{"formula": "PtMoS4", "sg": "P-6m2", "xc": "PBE+D3(BJ)", "average DOS within approximately ±0.2 eV of the Fermi level [states/eV per atom]": 0.524}
{"formula": "W6AlSi", "sg": "Pm-3, no. 200", "xc": "PBE", "average DOS within approximately ±0.2 eV of the Fermi level [states/eV per atom]": 0.456}
{"formula": "AlSnTe2", "sg": "P4/mmm, no. 123", "case": "on the lattice of InSnTe2", "xc": "r2SCAN", "average DOS within approximately ±0.2 eV of the Fermi level [states/eV per atom]": 0.398, "average band velocity magnitude at EF [10⁵ m/s]": 6.098}
{"formula": "HfZrN2", "sg": "P-6m2, no. 187", "xc": "WC", "average DOS within approximately ±0.2 eV of the Fermi level [states/eV per atom]": 0.263}
{"formula": "Mn3Sn", "sg": "P63/mmc, no. 194", "case": "no spin", "xc": "RPBE", "average DOS within approximately ±0.2 eV of the Fermi level [states/eV per atom]": 2.442}
{"formula": "YLiSi", "sg": "P-62m, no. 189", "case": "-1.2% biaxial strain in the (0001) plane", "xc": "PBEsol", "remark": "doubtful", "average DOS within approximately ±0.2 eV of the Fermi level [states/eV per atom]": 0.108}
{"formula": "Nb2VW3", "sg": "Cmmm, no. 65", "xc": "PBEsol", "average DOS within approximately ±0.2 eV of the Fermi level [states/eV per atom]": 0.688}
{"formula": "InVTe2Se2", "sg": "P-6m2, no. 187", "xc": "optB88-vdW", "average DOS within approximately ±0.2 eV of the Fermi level [states/eV per atom]": 0.590, "spin polarisation of the electronic states near the Fermi level [%]": -4.42, "largest atomic spin magnetic moment [Bohr magnetons]": 1.319}
{"formula": "titanium aluminide (TiAl)", "sg": "R-3m, no. 166", "xc": "AM05", "average DOS within approximately ±0.2 eV of the Fermi level [states/eV per atom]": 1.095, "average band velocity magnitude at EF [10⁵ m/s]": 2.945, "energy relative to the P-6m2 phase [meV atom⁻¹]": 67.55}
{"formula": "TiWRh3Co3", "sg": "P-4m2, no. 115", "xc": "PBE", "average DOS within approximately ±0.2 eV of the Fermi level [states/eV per atom]": 0.778}
{"formula": "GeCPb6", "sg": "Cm, no. 8", "xc": "r2SCAN", "average DOS within approximately ±0.2 eV of the Fermi level [states/eV per atom]": 0.415}
{"formula": "PtPdNi2Si4", "sg": "Pm, no. 6", "case": "+2.4% biaxial strain in the (001) plane", "xc": "PBE", "average DOS within approximately ±0.2 eV of the Fermi level [states/eV per atom]": 0.256, "elastic strain energy [meV atom⁻¹]": 11.51, "⟨σ∥⟩ (tension positive) [GPa]": 5.554}
{"formula": "Sn4SSeTe2", "sg": "Pm", "case": "on the lattice of Ge4SSeTe2", "xc": "rev-vdW-DF2", "remark": "doubtful", "average DOS within approximately ±0.2 eV of the Fermi level [states/eV per atom]": 0.065}
{"formula": "V2NbTa2C5", "sg": "Immm, no. 71", "case": "+1.2% uniaxial strain along [010]", "xc": "PBE", "average DOS within approximately ±0.2 eV of the Fermi level [states/eV per atom]": 0.465, "elastic strain energy [meV atom⁻¹]": 2.634, "tension-positive uniaxial stress [GPa]": 7.229}
{"formula": "PtCuAl4", "sg": "P4/mmm, no. 123", "xc": "r2SCAN", "average DOS within approximately ±0.2 eV of the Fermi level [states/eV per atom]": 0.342}
{"formula": "hcp silver", "sg": "P63/mmc, no. 194", "xc": "PBE", "average DOS within approximately ±0.2 eV of the Fermi level [states/eV per atom]": 0.288}
{"formula": "InNbS2Se2", "sg": "Pm, no. 6", "case": "+1.5% uniaxial strain along [001], other dimensions held", "xc": "PBE+rVV10L", "remark": "doubtful", "average DOS within approximately ±0.2 eV of the Fermi level [states/eV per atom]": 0.254}
{"formula": "W2Ti2Si3Ge", "sg": "Pmm2, no. 25", "case": "+1% biaxial strain in the (010) plane", "xc": "SCAN", "average DOS within approximately ±0.2 eV of the Fermi level [states/eV per atom]": 0.384}
{"formula": "Cs2LiInI6", "sg": "P4/mmm, no. 123", "xc": "PW91", "remark": "doubtful", "average DOS within approximately ±0.2 eV of the Fermi level [states/eV per atom]": 0.127}
{"formula": "Nb2Ru4CuAl3", "sg": "Amm2, no. 38", "case": "-1.6% biaxial strain in the (010) plane", "xc": "PBEsol", "average DOS within approximately ±0.2 eV of the Fermi level [states/eV per atom]": 0.554, "elastic strain energy [meV atom⁻¹]": 8.475, "⟨σ∥⟩ (tension positive) [GPa]": -6.011}
{"formula": "Cd5SeTe4", "sg": "I4/mmm, no. 139", "xc": "r2SCAN", "average DOS within approximately ±0.2 eV of the Fermi level [states/eV per atom]": 0.292}
{"formula": "CoAl", "sg": "P-6m2", "xc": "r2SCAN", "average DOS within approximately ±0.2 eV of the Fermi level [states/eV per atom]": 0.483, "average band velocity magnitude at EF [10⁵ m/s]": 5.252, "spin polarisation of the electronic states near the Fermi level [%]": -43.17, "largest atomic spin magnetic moment [Bohr magnetons]": 1.079}
{"formula": "TiNbCu2", "sg": "Pmm2, no. 25", "case": "at 4 GPa", "xc": "PBE", "average DOS within approximately ±0.2 eV of the Fermi level [states/eV per atom]": 0.715, "average band velocity magnitude at EF [10⁵ m/s]": 3.856}
{"formula": "AuAg3", "sg": "Pmmn, no. 59", "xc": "PBE", "average DOS within approximately ±0.2 eV of the Fermi level [states/eV per atom]": 0.241}